DFT results

compound	case	functional	remark	result
clean Ge(001)-2×1	reaction Ga(C2H5)3(g) → Ga(C2H5)2* + C2H5* (dissociative adsorption; the two halves go to the two atoms of one dimer) at whichever two nearby dimer atoms give the lowest path (bare Ge and bare Ge), 2.56 nm² cell	r2SCAN+rVV10	-	Ga-Ge bond length of the newly formed bond in the product 2.43 angstrom; C-Ge bond length of the newly formed bond in the product 1.99 angstrom
clean monoclinic ZrO$_{2}$(001)	ordered monolayer of the amine C6H7N (R-NH2 → RNH2*, R = phenyl), 2.48 molecules per nm², 2 per cell	rev-vdW-DF2	this kind of calculation missed its lab check; includes a rearrangement of the surface	ML thickness (top atom of uncoated substrate to top atom of film, leaving out H) 4.3 angstrom
an extra Ir atom in amorphous AlN	charge +2, Fermi level at mid-gap, mean over cells' lowest sites	r²SCAN	not checked against measurements; a learned potential made the glass; charge or spin leaves the guest in some cells	heat of solution relative to bulk Ir 4.10 eV; E$_{sol}$ vs. isolated Ir atom -3.00 eV
reaction CH$_{3}$OH* + O* → CH$_{3}$O* + OH* on Mo(110) precovered with 6.2 O per nm²	1.12 nm² cell	rev-vdW-DF2	-	r(O···H) of the scissile bond in the transition structure 1.18 angstrom; forming H-O bond distance at the TS 1.22 angstrom; magnitude of the TS imaginary frequency with the slab atoms held fixed 725 1/cm; total net Bader charge of the adsorbed species in the TS geometry -1.06 e; ΔE$_{ZPE}$‡ for the forward reaction -0.14 eV